DFT results

Compound, Space group, Method, Incompressibility [GPa]
Pt₃HgO₆, Cmmm, PET-OMat-S+D3(BJ) (machine-learned potential), 195
MnVCo₆In₄, C2/m, GGA-PBEsol, 164